Crystal; Symmetry; Case; Theory; Result
BaZn2Si2; I4/mmm; -; r²SCAN; "superconducting temperature at other mu star (0.10) 0.11 K; superconducting temperature at other mu star (0.16) 0.00 K"
Mn2PdO6; P-31m; at 300 K; r2SCAN+U+rVV10; "frequency below which heat is carried (50%) 114 cm-1; frequency below which heat is carried (90%) 267 cm-1"